## monoclinic Mg4HfSnO8 [#10]
MACE-MPA-0 (machine-learned potential) results
volume per atom: 12 A^3/atom

## orthorhombic GeSi2O6 [#21], +3% uniaxial strain along [010]
DFT (PBEsol) results
longest Ge–neighbour distance in the first coordination sphere: 1.737 Å
mean transverse normal strain: -0.985 %

## tetragonal CaSrSn2O6 [#123]
rigid-ion Morse (force field) results
lowest Γ-point phonon frequency excluding acoustic modes (imaginary reported as negative): -36.21 1/cm

## hexagonal Cs3AuTe [#194]
r2SCAN meta-GGA results
volume per atom: 64 A^3/atom

## monoclinic Tb2MnGe2 [#12]
DFT (PBE) results
remark: 4f levels left out
calculated gap between occupied and unoccupied bands at the sampled k-points (may overestimate the band gap, reported as 0 below 0.1 eV): 0.00 eV

## CaMg2Bi2 [P-3m1], +3% uniaxial strain along [0001]
GW (G0W0 from PBE) results
calculated E_gap: 1.0 eV

## tetragonal WReO6 [#123], +1.5% biaxial strain in the (001) plane, other dimensions held
SevenNet-0 (machine-learned potential) results
energy difference ΔE with respect to the unstrained lattice: 12.29 meV/atom
mean biaxial stress (tension positive): 9.065 GPa

## pyrite-type platinum diphosphide [#205]
DFT (PBEsol) results
heat of formation: -0.8 eV/atom

## rhombohedral YInN2 [#166]
DFT (PBE) results
electron effective mass m*: 0.16 m0

## monoclinic TiSi3O8 [#5], at 9 GPa
DFT (PBEsol) results
a-axis length: 6.596 Å
length of lattice vector b: 6.458 Å
c-axis lattice parameter: 6.298 Å
theoretical density: 3.220 g cm⁻³
nearest-neighbor distance averaged over all atoms: 1.635 Å

## monoclinic K2Sn2Se5 [#15], at 1.5 GPa
DFT-LDA results
volume per atom: 27 A^3/atom

## Ba2SrSn3O9 [Cmmm]
MACE-MPA-0+D3(BJ) (machine-learned potential) results
Hill-averaged shear modulus GH: 86.39 GPa
Hill Young's modulus EH: 215.4 GPa
ν (Hill average): 0.247
polycrystalline P-wave velocity: 6.164 km s⁻¹
transverse acoustic velocity vT in polycrystalline form: 3.574 km s⁻¹
θD from the mean sound velocity: 488.6 K

## LaInO3 [P3m1]
DFT-LDA results
calculated Eg (direct): 1.725 eV

## trigonal InAl2P3 [#156], at 8 GPa
DFT (PBE) results
calculated Eg (direct): 2.180 eV

## tetragonal AuNiCu4Ga4 [#99]
r2SCAN meta-GGA results
remark: doubtful: the k-mesh, or the interpolation on it, may be too coarse
DOS within ~0.2 eV of EF: 0.339 states/eV per atom

## Ba2MgF6 [P-3m1]
PET-MAD-S 1.6 (machine-learned potential) results
lowest Γ-point phonon frequency excluding acoustic modes (imaginary reported as negative): -222.5 1/cm

## Ti2NbVN4 [C2/m], +1.2% biaxial strain in the (001) plane
PET-MAD-S 1.6 (machine-learned potential) results
energy difference ΔE with respect to the unstrained lattice: 4.443 meV/atom
mean biaxial stress (tension positive): 5.963 GPa

## B2 nickel monoaluminide, +1.2% uniaxial strain along [001]
DFT (PBE) results
remark: without LO-TO splitting
ω_max(Γ): 297 1/cm

## Sr2VP2O9 [Cc]
r2SCAN meta-GGA results
maximum local spin moment: 1.050 μB

## ordered In0.5Ga0.5Se, isolated sheet
PBE+SOC results
electron effective mass m*: 0.16 m0

## ordered W0.5Mo0.5S2, isolated sheet, +1.5% uniaxial strain in its plane, at right angles to a shortest lattice vector, other dimensions held
HSE06 hybrid DFT results
E_vac − E_VBM: 6.2 eV

## orthorhombic Na2CuO2 [#71]
DFT (PBEsol) results
remark: doubtful: the run may have ended in a false, metastable or unconverged electronic or spin state
heat of formation: -1.1 eV/atom

## Pt2GeSi [Pmn21], at 10 GPa
DFT (PBE) results
DOS within ~0.2 eV of EF: 0.232 states/eV per atom

## rhombohedral ordered Si0.5Ge0.5 [#166], -0.75% biaxial strain in the (0001) plane
optB88-vdW results
hole effective mass mh* harmonically averaged over directions: 0.087 m0
energy difference ΔE with respect to the unstrained lattice: 1.422 meV/atom
mean biaxial stress (tension positive): -1.388 GPa